Formula, System, Method, Result
H-covered Si(001)-2×1, "reaction Si(SiH3)4(g) + H* → Si(SiH3)3* + SiH4(g) (exchange with a surface group; the two bonds swap partners) at a surface Ge atom next to Ge, 2.36 nm² cell", r2SCAN+rVV10, length of the new Si-Ge bond in the product 2.40 Å
"bare Ge(100), with buckled dimers (p(2×2))", "reaction SiCl4 → SiCl3* + Cl* (dissociative adsorption), 1.28 nm² cell", r2SCAN+rVV10, length of the new Si-Ge bond in the product 2.36 Å; length of the new Cl-Ge bond in the product 2.21 Å